| formula | symmetry | system | theory | result |
|---|---|---|---|---|
| TiPBr | Pmmn | sheet, 1 layer | PBE+D3(BJ) | average nearest-neighbor distance 2.476 angstrom; distance between the outermost atomic planes 5.546 angstrom; lattice constant a 3.503 angstrom; unit cell dimension b 4.821 angstrom |
| rutile TiO2 | P42/mnm | (100) surface, 4.6 Å film | GGA-PBEsol | average nearest-neighbor distance 1.816 angstrom; film thickness measured between the outermost atomic centers 4.092 angstrom; minimum atomic pair distance r$_{min}$ 1.806 angstrom |
| InGaNAs | - | (11-20) surface slab, approximately 8 Å thick, indexed in the ordered unit cell, with Sb on the outermost As sites | GGA-PBE | average nearest-neighbor distance 2.120 angstrom; distance between the outermost atomic planes 7.380 angstrom; distance from a substituted site to the nearest host atom in the film 2.615 angstrom |
| wurtzite CdTe | P63mc | (11-20) surface, 11.6 Å film | GGA-PBE | average nearest-neighbor distance 2.823 angstrom; film thickness measured between the outermost atomic centers 9.729 angstrom; minimum atomic pair distance r$_{min}$ 2.784 angstrom |
| GaAlP2 | P3m1 | (11-20) surface, 9.6 Å film | DFT-LDA | average nearest-neighbor distance 2.313 angstrom; film thickness measured between the outermost atomic centers 8.012 angstrom; minimum atomic pair distance r$_{min}$ 2.271 angstrom |
| trigonal MgCd$_2$PAs(11-20) | P3m1 | thickness t = 6.3 Å | GGA-PBEsol | average nearest-neighbor distance 2.613 angstrom; film thickness measured between the outermost atomic centers 4.910 angstrom; minimum atomic pair distance r$_{min}$ 2.533 angstrom |
| NbVO5 | Cm | (010) surface, 3.7 Å film | GGA-PBEsol | average nearest-neighbor distance 1.734 angstrom; film thickness measured between the outermost atomic centers 2.683 angstrom; minimum atomic pair distance r$_{min}$ 1.609 angstrom |
| orthorhombic lanthanum gallate(100) | - | thickness t = 11.0 Å | GGA-PBEsol | average nearest-neighbor distance 2.034 angstrom; film thickness measured between the outermost atomic centers 10.21 angstrom; minimum atomic pair distance r$_{min}$ 1.887 angstrom |
| orthorhombic VPtNi(100) | Imm2 | thickness t = 4.0 Å | GGA-PBEsol | average nearest-neighbor distance 2.419 angstrom; film thickness measured between the outermost atomic centers 2.701 angstrom; minimum atomic pair distance r$_{min}$ 2.210 angstrom |
| orthorhombic PdCuSn$_2$(010) | Pnnm | thickness t = 3.5 Å | GGA-PBEsol | average nearest-neighbor distance 2.580 angstrom; film thickness measured between the outermost atomic centers 1.756 angstrom; minimum atomic pair distance r$_{min}$ 2.569 angstrom |
| MnNbAs$_2$ | - | (10-10) surface slab, thickness ~9 Å, Sn replacing the outermost As atoms | GGA-PBE | average nearest-neighbor distance 2.541 angstrom; distance between the outermost atomic planes 9.222 angstrom; distance from a substituted site to the nearest host atom in the film 2.743 angstrom |
| rhombohedral Cd$_2$Zn$_3$S$_3$Se$_2$(11-20) | R3m | thickness t = 5.9 Å | DFT-LDA | average nearest-neighbor distance 2.348 angstrom; film thickness measured between the outermost atomic centers 4.425 angstrom; minimum atomic pair distance r$_{min}$ 2.219 angstrom |